Simulation summary

When Sr3Cu2Al9 [Immm, orthorhombic] is calculated with r2SCAN meta-GGA, the energy of formation is -0.22 eV/atom.